DFT results

Calculations on cubic GaAl3P4 in P-43m with PET-MAD-S 1.6 (machine-learned potential) yield a Voigt–Reuss–Hill shear modulus of 47.88 GPa, an aggregate Young's modulus Y (VRH) of 119.6 GPa, a highest Γ-point phonon frequency of the simulation cell of 431.4 cm^-1, a GaP–AlP mixing energy (F-43m endmembers as reference) of 0.594 meV atom⁻¹, a Poisson's ratio νH in the Hill approximation of 0.249 and an empirical-model Hv of 7.230 GPa.

Calculations on rhombohedral TiHfC2 in R-3m with DFT (r2SCAN) yield a cell parameter a of 3.182 angstrom and a length of lattice vector c of 15.52 angstrom.

Calculations on Ga substituting for Ge (site 1 of 2) in Ge5SiN8 in I-4 (1 in 10) with DFT (PBE) yield a total magnetization of the cell of 1 μ_B and a max. atomic spin moment ms of 0.103 μ_B.

Calculations on CuAu-ordered Ga2SbAs in P-4m2 with PET-OMat-S (machine-learned potential) yield a θD from elastic constants of 277.9 K.

With PBE+D3, we obtain for a neutral Sn monovacancy in cubic SnInK in F-43m (24-atom cell, μi = μi(pure element)) (remark: doubtful: it includes the strain energy of another functional's geometry) an energy of formation of 0.0 eV.

Calculations on a (11-20)-oriented surface of hexagonal AlB2 (aluminium diboride) in P6/mmm (slab thickness = 6.0 Å) with rev-vdW-DF2 (remark: doubtful: it includes the strain energy of another functional's geometry) yield an E_surf of 2.3 J/m2.

With DFT (PBEsol), we obtain for a (11-20)-oriented surface of rhombohedral CSi3 in R3m (slab thickness = 10.0 Å) an E_surf of 1.0 J/m2.

Calculations on monoclinic TaTiSi4 in C2/m with DFT (r2SCAN) yield a cell parameter a of 15.53 angstrom, a b lattice parameter of 3.532 angstrom, a length of lattice vector c of 7.162 angstrom, a D_calc of 6.497 g/cm³, an average nearest-neighbour interatomic distance of 2.492 angstrom and a conventional unit-cell parameter β of 117.4 degrees.

Calculations on a (010)-oriented surface of orthorhombic Zr2HfN3 in Pmmn (slab thickness = 6.9 Å) with DFT (PBE) yield an E_surf of 1.4 J/m2.

Calculations on a (001) film of TaC (about 11 Å thick, with Nb for the outermost Ta) with DFT (PBEsol) yield a work function of 3.7 eV.

With DFT (PBE), we obtain for a (100)-oriented surface of orthorhombic SnNiCuAg in Pmn21 (slab thickness = 8.9 Å) a calculated band-gap energy of 0.0 eV.

With DFT (LDA), we obtain for a neutral As monovacancy in trigonal Al6As2PSb3 in P31m (36-atom cell, μi = μi(pure element)) (remark: doubtful: it includes the strain energy of another functional's geometry) an energy of formation of 3.8 eV.

Calculations on a thin (11-20)-oriented layer of Al2CaSi2 (t ≈ 8 Å, outermost Ca atoms replaced with Sr) with optB88-vdW yield an ionization energy of 3.7 eV.

With DFT (PBEsol), we obtain for the (11-20) surface of Cd2ZnSTe2 in P3m1 (8.6 Å film) an electron affinity χ of 3.9 eV.

With rVV10, we obtain for monoclinic PbSnGe2Se2S2 in Pm an average volume per atom of 26 A^3/atom.

With DFT (r2SCAN), we obtain for a nanosheet of monoclinic MoWSTe3 in C2/m (1L) a calculated band-gap energy of 1.2 eV.

With DFT (PBEsol), we obtain for Al incorporated on the Ga sublattice in A15 GaNb3 (x_Al = 12.5%) a density of states within about 0.4 eV of the Fermi energy of 1.254 states/eV per atom.

Calculations on tetragonal Pb2TeS in P4/mmm with DFT (r2SCAN) yield an average volume per atom of 31 A^3/atom.

Calculations on a (001)-oriented surface of rock-salt hafnium(III) nitride (slab thickness = 9.1 Å) with revPBE yield a density of states within about 0.2 eV of the Fermi energy of 0.455 states/eV per atom.

Calculations on a neutral S monovacancy in shandite Sn2Ni3S2 (28-atom host supercell) with DFT (PBE) yield a density of states within about 0.4 eV of the Fermi energy of 0.536 states/eV per atom.

With SevenNet-l3i5 (machine-learned potential), we obtain for a (110)-oriented surface of rock-salt aluminium nitride (slab thickness = 4.3 Å) an E_surf of 3.3 J/m2.

With DFT (PBE), we obtain for trigonal PtNi3O8 in P-3m1 (remark: doubtful: it includes the strain energy of another functional's geometry) a NiO2–PtO2 mixing energy (P-3m1 endmembers as reference) of 15.98 meV atom⁻¹.

Calculations on a (100)-oriented surface of orthorhombic platinum monosilicide (slab thickness = 11.2 Å) with vdW-DF-cx yield a density of states within about 0.2 eV of the Fermi energy of 0.273 states/eV per atom.

Calculations on a sheet of In2TeSe in R3m (3 layers) with r2SCAN+D3(BJ) yield an electron band mass of 0.16 m₀.